Simulation summary

Formula & Symmetry & Functional & Remark & Result \\
\hline
Ni₂Ge (nickel germanide) & P6₃/mmc & r²SCAN & - & bulk modulus B 198 GPa \\
Tm-Ni-Be compound TmNi₄Be₄ & I4/mmm & GGA-PBE & 4f moments left out & net spin moment 0.00 μ_B/atom \\
MnNiGe (manganese nickel germanide) & P4/nmm & r²SCAN+rVV10 & - & maximum atomic magnetic moment μ_max 3.43 μ_B; volume magnetization μ_0M 0.93 T; magnitude of the spin polarization at the Fermi level 5 %; energetic preference for ferromagnetism over the lowest-lying alternative ordering 12 meV per magnetic atom \\
LuRhS₃ (lutetium rhodium sulfide) & Pnma & r²SCAN & - & bulk modulus B 104 GPa \\
TaNi₄P₂ (tantalum nickel phosphide) & P4₂/mnm & GGA-PBE & - & net spin moment 0.00 μ_B/atom \\
TlZnF₃ (thallium zinc fluoride) & Pm-3m & GGA-PBEsol & - & ΔE_f -2.07 eV per atom \\
U2BeSi & Pmn21 & r²SCAN & - & atomic volume 17.9 Å3/atom \\
Pd3Ge & I-4 & r²SCAN & - & net spin moment 0.00 μ_B/atom \\